First-principles data

formula, space group, theory, incompressibility [GPa]
cubic cesium sodium lanthanum fluoride Cs2NaLaF6, Fm-3m, GGA-PBE, 28